Computed values

gaseous RuO2I (name: iododioxoruthenium) was studied in G0W0@ωB97X-D3(BJ)//ωB97X-D3(BJ) (remark: not checked against measurements), where its binding energy of occupied level 13 counted down from the HOMO, degenerate levels counted once equals 16.0 eV, its binding energy of occupied level 14 counted down from the HOMO, degenerate levels counted once equals 16.3 eV, its binding energy of occupied level 15 counted down from the HOMO, degenerate levels counted once equals 21.8 eV, its binding energy of occupied level 16 counted down from the HOMO, degenerate levels counted once equals 29.0 eV and its binding energy of occupied level 17 counted down from the HOMO, degenerate levels counted once equals 29.9 eV.